Computed values

ScRh3Ge2 (P6_3/mmc, no. 194) by r²SCAN → formation energy from the elements -0.8 eV/atom
ThAgSn2 (I4/mmm, no. 139) by r²SCAN → mass density 9.41 g/cm³, decomposition energy ΔEd (compound minus competing phases) 3 meV/atom, cohesive energy per atom 4.27 eV/atom, DOS at EF 0.49 per eV per atom